Calculated properties

Ga5InMg7 [Imm2] by DFT-r2SCAN → minimum Ga–Ga interatomic distance 2.70 Å, nearest-neighbour Mg–Ga distance 2.77 Å, minimum Mg–Mg interatomic distance 2.98 Å, nearest-neighbour Mg–In distance 3.16 Å
Ca5La [P4/mmm] by DFT-r2SCAN → local magnetic moment on La 0.60 μB
Na2PtI6 [R-3] by r²SCAN+rVV10 → electric field gradient Vzz at Na 0.28 ×10²¹ V/m², asymmetry parameter η of the Na EFG tensor 0.00, absolute value of the nuclear quadrupole coupling constant of sodium 0.709 MHz, highest Na NQR frequency 0.355 MHz, electric field gradient Vzz at I 78.8 ×10²¹ V/m², asymmetry parameter η of the I EFG tensor 0.09
Ir2FeW [Pmmm] by DFT-r2SCAN → volume-normalized absorption cross section of a small nanosphere in water (400–700 nm) 8.4 μm²/μm³, volume-normalized absorption cross section of a small nanosphere in water (700–1350 nm) 4.3 μm²/μm³
BiCdSr2As [Cmc21] by r²SCAN+rVV10 → b-axis electron effective mass 0.098 mₑ, electron effective mass along the c axis 0.10 mₑ, effective mass of electrons along the crystallographic a axis 0.11 mₑ
K3GdGe3O10H2 [Pnma] by DFT-r2SCAN → spontaneous magnetization 0.29 T
SnNiRh2 [I4/mmm] by DFT-r2SCAN → ρλ along the worst axis 14.9 ×10⁻¹⁶ Ω m², current spin polarization 65 %
Sn3PuLi2Se6 [C2/m] by r²SCAN+rVV10 → b-axis electron effective mass 2.7 mₑ, me* at 8° from the (100) plane normal 5.1 mₑ, conduction-band effective mass at 8° from the c axis 10 mₑ